{"compound": "isolated GaN(10-10) slab of 6 cation planes built from the P6_3mc wurtzite phase", "system": "2×1 cell, with 1 H2O taken up on each face per 33 Å² cell", "method": "one-shot HSE06 on r2SCAN+rVV10 orbitals and geometries", "remark": "not checked against measurements", "energy relative to the bulk wurtzite (P63mc) phase and free H2O at 0 K [meV per cation]": 111.9}